Computed values

Compound  Space group  Method  Density [g/cm³]  Cohesive energy [eV/atom]  measured
monoclinic O5Pb2Te  #15  DFT (r2SCAN)  8.70  4.02  density = 8.806 g/cm³ (ottoite, calculated from X-ray cell)